Calculated properties

Compound & System & Method & Remark & log10 uptake-rate ratio, W(110) over Si$_{3}$N$_{4}$, at 150 °C (lower bound) & Upper end of the range of log10(rate on W(110) / rate on Si$_{3}$N$_{4}$) for uptake at 150 °C \\
\hline
bare W(110) versus amorphous Si3N4 with 4.3 NH2 and 4.3 NH per nm² & initial uptake of Hf(NO3)4 after the inhibitor aniline (100 Pa; a full layer wherever it stays), precursor at 10 Pa & transition-state theory on rev-vdW-DF2//r2SCAN+rVV10 (no better than guessing on published processes) & this method missed its lab check on sticking probabilities; first steps on ideal surfaces, not a film's selectivity; one patch of a glass that a learned potential made; the limits are for a further step that takes 1 s or no time; the slab has a lower form; this approach missed its lab check on selectivity; uptake on Si3N4 may be too high; uptake on W(110) is rough & 0.0 & 1.6 \\